Simulation summary

With LDA, we obtain for o-ZrO2 (Pca2₁, polar) ((011) thin film under +2% epitaxial strain, equal biaxial, single-domain, Cartesian 1 along the longest lattice vector, 3 along +P with fluorite as the zero of polarization) (remark: not checked against measurements) a stress-form piezoelectric constant (e33) of -1.84 C/m², a stress-form piezoelectric constant (e31) of -2.03 C/m², a stress-form piezoelectric constant (e32) of -2.02 C/m², a stress-form piezoelectric constant (e15) of -0.38 C/m² and a stress-form piezoelectric constant (e24) of 0.71 C/m².

With PBEsol, we obtain for wurtzite-type Ga0.75Sc0.25N with lutetium substituted on 8.33% of the cation sites (single-domain, fully relaxed Ga32Sc12Lu4N48 supercell, one special quasi-random structure) (remark: not checked against measurements) a stress-form piezoelectric constant (e33) of 1.88 C/m², a stress-form piezoelectric constant (e31) of -0.55 C/m², a stress-form piezoelectric constant (e15) of -0.26 C/m² and an e31,f of -1.58 C/m².

Calculations on Mg-doped polar orthorhombic HfO2 (Pca2₁) with Mg on 3.12% of cation sites and charge-compensating vacancies on 1.56% of O sites ((001) film with εxx = εyy = -2% in the film plane, one quasirandom Hf31MgO63 supercell, monodomain, index 1 for the long axis, index 3 for the polarization direction relative to fluorite) with PBEsol (remark: not checked against measurements) yield a stress-form piezoelectric constant (e33) of -0.59 C/m², a stress-form piezoelectric constant (e31) of -0.68 C/m², a stress-form piezoelectric constant (e32) of -1.38 C/m², a stress-form piezoelectric constant (e15) of -0.01 C/m² and a stress-form piezoelectric constant (e24) of 0.80 C/m².

Calculations on Lu- and Nb-codoped o-ZrO2 (Pca2₁), Lu at 3.12% and Nb at 3.12% of the cation sublattice (fully relaxed, one Zr30LuNbO64 special quasirandom structure (SQS), single-domain, x_1 along the long axis and x_3 along P, with P referenced to fluorite) with r2SCAN+rVV10 (remark: not checked against measurements) yield a stress-form piezoelectric constant (e33) of -1.67 C/m², a stress-form piezoelectric constant (e31) of -1.81 C/m², a stress-form piezoelectric constant (e32) of -1.93 C/m², a stress-form piezoelectric constant (e15) of -0.27 C/m² and a stress-form piezoelectric constant (e24) of 0.75 C/m².

With LDA, we obtain for wurtzite-type AlN with scandium substituted on 33.3% of the cation sites ((0001) monodomain film, in-plane biaxial strain +1%, a single quasi-random Al32Sc16N48 configuration) (remark: not checked against measurements) a stress-form piezoelectric constant (e33) of 3.32 C/m², a stress-form piezoelectric constant (e31) of -0.84 C/m², a stress-form piezoelectric constant (e15) of -0.19 C/m² and an e31,f of -3.74 C/m².

With r2SCAN+rVV10, we obtain for Cr-doped polar orthorhombic ZrO2 (Pca2₁) with Cr on 12.5% of cation sites and charge-compensating vacancies on 3.12% of O sites (fully relaxed, one Zr28Cr4O62 special quasirandom structure (SQS), single-domain, x_1 along the long axis and x_3 along P, with P referenced to fluorite) (remark: not checked against measurements) a stress-form piezoelectric constant (e33) of -1.12 C/m², a stress-form piezoelectric constant (e31) of -0.89 C/m², a stress-form piezoelectric constant (e32) of -1.40 C/m², a stress-form piezoelectric constant (e15) of -0.08 C/m² and a stress-form piezoelectric constant (e24) of 0.64 C/m².

With r2SCAN+rVV10, we obtain for Ga-doped polar orthorhombic Hf0.5Zr0.5O2 (Pca2₁) with Ga on 6.25% of cation sites and charge-compensating vacancies on 1.56% of O sites ((001) film with εxx = εyy = +1% in the film plane, one quasirandom Hf15Zr15Ga2O63 supercell, monodomain, index 1 for the long axis, index 3 for the polarization direction relative to fluorite) (remark: not checked against measurements) a stress-form piezoelectric constant (e33) of -1.54 C/m², a stress-form piezoelectric constant (e31) of -2.09 C/m², a stress-form piezoelectric constant (e32) of -1.65 C/m², a stress-form piezoelectric constant (e15) of -0.37 C/m² and a stress-form piezoelectric constant (e24) of 0.81 C/m².

With r2SCAN+rVV10, we obtain for wurtzite-type AlN with lanthanum substituted on 8.33% of the cation sites (single-domain, fully relaxed Al44La4N48 supercell, one special quasi-random structure) (remark: not checked against measurements) a stress-form piezoelectric constant (e33) of 1.50 C/m², a stress-form piezoelectric constant (e31) of -0.59 C/m², a stress-form piezoelectric constant (e15) of -0.44 C/m² and an e31,f of -1.07 C/m².

Calculations on wurtzite AlN with Sc on 41.7% of the cation sites, with the dopants confined to every second basal plane (stress-free, Al28Sc20N48 cell, single domain) with HSE06 yield a stress-form piezoelectric constant (e33) of 1.99 C/m², a stress-form piezoelectric constant (e31) of -0.59 C/m², a stress-form piezoelectric constant (e15) of -0.29 C/m² and an e31,f of -1.81 C/m².

With r2SCAN+rVV10, we obtain for wurtzite GaN with La on 33.3% of the cation sites ((0001) film at +1% biaxial strain, one quasi-random Ga32La16N48 cell, single domain) (remark: not checked against measurements) a stress-form piezoelectric constant (e33) of 1.24 C/m², a stress-form piezoelectric constant (e31) of -0.90 C/m², a stress-form piezoelectric constant (e15) of -0.67 C/m² and an e31,f of -1.50 C/m².

Calculations on wurtzite-type AlN with indium substituted on 8.33% of the cation sites ((0001) monodomain film, in-plane biaxial strain -2%, a single quasi-random Al44In4N48 configuration) with LDA (remark: not checked against measurements) yield a stress-form piezoelectric constant (e33) of 1.21 C/m², a stress-form piezoelectric constant (e31) of -0.76 C/m², a stress-form piezoelectric constant (e15) of -0.52 C/m² and an e31,f of -1.10 C/m².

Calculations on wurtzite Ga0.75Sc0.25N with Lu on 2.08% of the cation sites (stress-free, one quasi-random Ga35Sc12LuN48 cell, single domain) with PBEsol (remark: not checked against measurements) yield a stress-form piezoelectric constant (e33) of 1.54 C/m², a stress-form piezoelectric constant (e31) of -0.51 C/m², a stress-form piezoelectric constant (e15) of -0.27 C/m² and an e31,f of -1.23 C/m².